compound & space group & system & method & remark & result \\
\hline
cadmium(II) telluride & F-43m, no. 216 & tensile loading in the [221] direction, uniaxial stress state & r²SCAN & this method missed its lab check & ideal tensile strength (first maximum of the true stress) 5.70 GPa; σ_ideal/E 0.125 \\
PtAl2 & Fm-3m & fluorite-type structure, in tension along [221], other stresses relaxed & RPBE & the same calculation in r2SCAN missed its lab check; in r2SCAN an instability sets in before the peak & ideal tensile strength (first maximum of the true stress) 16.6 GPa \\
germanium & Fd-3m, no. 227 & ordered substitutional alloy with Si occupying 1/16 of the Ge sites, R3m Ge15Si cell, zero net charge, [111] tensile loading, transverse and shear stresses relaxed & HSE06 on r2SCAN geometries & not checked against measurements; a rough estimate, from a coarse k-mesh; earlier instabilities weren't tested & estimated ideal tensile strength σ_ideal at the r2SCAN peak-stress strain 15.4 GPa \\
Σ9 (221)[1-10] symmetric tilt grain boundary in face-centred cubic Cu with Te replacing Cu at the boundary & - & GB coverage: 1 Te/(0.39 nm²), loading: tension along the GB normal, T: 0 K, lateral lattice: fixed, bicrystal: 80 sites, min. width: 5.1 Å, GB spacing: 12 Å & GGA-PBEsol & not checked against measurements; a rearranged structure's, as it gave way in part first, so it may depend much on the loading steps; usually a few % past an instability & theoretical strength σth (maximum normal stress in tension) 11.0 GPa \\
CdSe & P63mc & wurtzite structure, in tension along [0001], other stresses relaxed & GGA-PBEsol & the same calculation in r2SCAN missed its lab check & ideal tensile strength (first maximum of the true stress) 8.92 GPa \\
Mo3Al & Pm-3n, no. 223 & Cr3Si-type phase, stretched in the [110] direction under uniaxial stress conditions & RPBE & the same calculation in r2SCAN missed its lab check & ideal tensile strength (first maximum of the true stress) 28.0 GPa \\
cobalt metal & Fm-3m, no. 225 & tensile loading in the [111] direction, uniaxial stress state & r²SCAN & the same calculation in PBEsol missed its lab check; the functionals may not fail in the same way; in PBEsol an instability sets in before the peak & ideal tensile strength (first maximum of the true stress) 36.3 GPa \\
nickel disilicide & Fm-3m, no. 225 & cubic fluorite phase, [111] tensile loading, zero lateral and shear stresses & GGA-PBEsol & the same calculation in r2SCAN missed its lab check; in r2SCAN an instability sets in before the peak & ideal tensile strength (first maximum of the true stress) 25.2 GPa \\